Computed values

Within DFT (PBEsol), FeAl5 [I4/mcm] is found to have an average DOS within approximately ±0.4 eV of the Fermi level of 0.613 states/eV per atom. Within PET-OMat-S (machine-learned potential), Ti3MoCo2 [Cmmm] is found to have a formation energy per atom of -0.31 eV per atom. Within SevenNet-l3i5 (machine-learned potential), AlGa$_{2}$InO$_{6}$ [R$\bar{3}$] is found to have an isotropic shear modulus μ (Hill approximation) of 87.45 GPa, a Young's modulus (Voigt–Reuss–Hill average) of 222.7 GPa, a single-crystal elastic constant C11 of 351.7 GPa, a single-crystal elastic constant C12 of 141.0 GPa, a single-crystal elastic constant C13 of 69.07 GPa and a single-crystal elastic constant C33 of 253.1 GPa. Within hybrid DFT (HSE06), Ta on the Mo site ($\mathrm{Ta_{Mo}}$) in MoW$_{7}$ [R$\bar{3}$m] (substituted fraction x = 1/4) (remark: doubtful) is found to have an energy of substitution of -0.66 eV. Within DFT (PBEsol), the (11-20) surface of V4InC2As [P-6m2] (7.6 Å film) is found to have a WF of 4.11 eV. Within DFT (r2SCAN), neutral antisite Pt on the Ga sublattice ($\mathrm{Pt_{Ga}}$) in Ga$_{2}$Pt$_{2}$Ba [I4/mmm] (25 atoms per supercell) is found to have an average outward relaxation of the first-neighbor shell around the defect of 0.150 Å and a maximum change in position of a host atom of 0.153 Å. VCsN$_{2}$ [I4$_{1}$/amd] was studied in MACE-MPA-0 (machine-learned potential), where its atomic volume equals 18.5 Å3/atom. Within hybrid DFT (HSE06), Se on the S site ($\mathrm{Se_{S}}$) in Al$_{2}$SiS [I$\bar{4}$2d] (10% Se doping) is found to have a cell parameter a of 5.559 Å, a c-axis lattice parameter of 11.29 Å, a mean dopant–neighbour distance over the 4 closest atoms of 2.519 Å and a lattice volume change on a per-atom basis of 0.801 %.